First-principles data

## P63/mmc Ti3Al(10-10) on P21212 As2SO6(001)
r²SCAN+rVV10 results
remark: this method failed a lab check: work of separation
work of interfacial separation: 3.07 J m⁻²